First-principles data

When unstrained SeO2 (P42/mbc) is measured, the refractive index is 1.76 (at 589 nm). r2SCAN+D4 predicts that selenium dioxide [Pmc2₁, #26] (-0.75% biaxial strain in the (100) plane) has an onset of strong absorption (10 per μm) of 4.597 eV, a reflectance at 589 nm of 12.44 %, a refractive index at 589 nm of 2.090, an extinction coefficient at 589 nm of 0.000, a refractive index at 193 nm of 2.200 and an extinction coefficient at 193 nm of 1.236. mTASK predicts that CaSiF6 [R-3] has an onset of strong absorption (10 per μm) of 11.96 eV, a reflectance at 589 nm of 1.218 %, a refractive index at 589 nm of 1.248, an extinction coefficient at 589 nm of 0.000, a refractive index at 193 nm of 1.271 and an extinction coefficient at 193 nm of 0.000. HSE06 predicts that GaAgOS [P2₁/c, #14] has an onset of strong absorption (10 per μm) of 3.557 eV, a reflectance at 589 nm of 18.99 %, a refractive index at 589 nm of 2.538, an extinction coefficient at 589 nm of 0.121, a refractive index at 193 nm of 2.445 and an extinction coefficient at 193 nm of 1.352. Experiment gives unstrained PbZrO3 (Pbam) a refractive index of 2.2 (at 589 nm, greatest principal value). r2SCAN predicts that PbZrO3 [R-3c] (+1.5% shear strain between [1-100] and [0001]) has an onset of strong absorption (10 per μm) of 3.747 eV, a reflectance at 589 nm of 19.24 %, a refractive index at 589 nm of 2.563, an extinction coefficient at 589 nm of 0.000, a refractive index at 193 nm of 2.533 and an extinction coefficient at 193 nm of 1.849. MVS predicts that CsKCa2As2 [P4mm] has an onset of strong absorption (10 per μm) of 2.908 eV, a reflectance at 589 nm of 19.14 %, a refractive index at 589 nm of 2.555, an extinction coefficient at 589 nm of 0.000, a refractive index at 193 nm of 0.932 and an extinction coefficient at 193 nm of 1.331. AK13 predicts that orthorhombic magnesium silicon nitride [Pna2₁, #33] (at 6 GPa) has an onset of strong absorption (10 per μm) of 6.936 eV, a reflectance at 589 nm of 9.987 %, a refractive index at 589 nm of 1.924, an extinction coefficient at 589 nm of 0.000, a refractive index at 193 nm of 2.425 and an extinction coefficient at 193 nm of 0.008. GAM predicts that silver tetracyanoborate [P4̄3m, #215] (-0.8% biaxial strain in the (001) plane) has an onset of strong absorption (10 per μm) of 4.713 eV, a reflectance at 589 nm of 6.282 %, a refractive index at 589 nm of 1.669, an extinction coefficient at 589 nm of 0.000, a refractive index at 193 nm of 2.006 and an extinction coefficient at 193 nm of 0.014. r2SCAN gives GaAgSeSO₈ [Cm, #8] an onset of strong absorption (10 per μm) of 5.076 eV, a reflectance at 589 nm of 8.685 %, a refractive index at 589 nm of 1.836, an extinction coefficient at 589 nm of 0.000, a refractive index at 193 nm of 1.998 and an extinction coefficient at 193 nm of 0.371. PBEsol predicts that Y2SiCrO8 [I-4] (at 4 GPa) has an onset of strong absorption (10 per μm) of 2.032 eV, a reflectance at 589 nm of 23.16 %, a refractive index at 589 nm of 2.731, an extinction coefficient at 589 nm of 0.544, a refractive index at 193 nm of 2.397 and an extinction coefficient at 193 nm of 0.729. CAM-B3LYP predicts that Te₂O₂SeS [Pm, #6] (+2% biaxial strain in the (001) plane, other dimensions held) has an onset of strong absorption (10 per μm) of 5.454 eV, a reflectance at 589 nm of 18.24 %, a refractive index at 589 nm of 2.491, an extinction coefficient at 589 nm of 0.000, a refractive index at 193 nm of 4.228 and an extinction coefficient at 193 nm of 1.433. GW (G0W0 from PBEsol) predicts that Sr₂OTe [P4/nmm, #129] (at 8 GPa) has an onset of strong absorption (10 per μm) of 4.021 eV, a reflectance at 589 nm of 15.38 %, a refractive index at 589 nm of 2.290, an extinction coefficient at 589 nm of 0.000, a refractive index at 193 nm of 2.409 and an extinction coefficient at 193 nm of 1.279. DSH gives SrPdH6 [R-3m] an onset of strong absorption (10 per μm) of 4.022 eV, a reflectance at 589 nm of 14.90 %, a refractive index at 589 nm of 2.258, an extinction coefficient at 589 nm of 0.000, a refractive index at 193 nm of 1.752 and an extinction coefficient at 193 nm of 1.306.